Calculated properties

Au2 In3 Mg3 Rh1 [P$\bar{6}$2m], Au-197 Mossbauer data | DFT (r2SCAN) | quadrupole splitting (Au) 2.07 mm/s | field gradient Vzz (Au) 19.5 ×10²¹ V/m² | field gradient's asymmetry (Au) 0.00
Ga6 La2 Pt3 [P$\bar{6}$2m] | DFT (r2SCAN) | field gradient Vzz (Pt) 11.3 ×10²¹ V/m² | field gradient's asymmetry (Pt) 0.68
β-La2WO6 [P212121], Cl on O's site, site 4a at 0.03 0.94 0.07, in the growth that favours it most | r2SCAN with HSE06 band edges (remark: further charges may be stable) | formation energy with Fermi level in mid gap 0.65 eV
LiAlO$_{2}$(100) (γ-LiAlO2 type)–Co(0001) interface | r2SCAN+rVV10 (remark: this method failed a lab check: a work of adhesion's change between two substrates) | work of separation 0.91 J/m² | work of adhesion (at most twice the metal's surface energy) 0.91 J/m²